{"compound": "freestanding (001)-oriented monoclinic HfO2 (P21/c) thin film with a thickness of 6 cation layers", "system": "2×1 cell, bare, doped with 1 Al for Hf and 1 F for O per 53 Å² cell, dopants in the middle layers", "method": "one-shot HSE06 on r2SCAN+rVV10 orbitals and geometries", "remark": "not checked against measurements", "solution energy per aluminium atom from corundum and HF, releasing monoclinic HfO2 and H2O [eV per Al]": 0.269}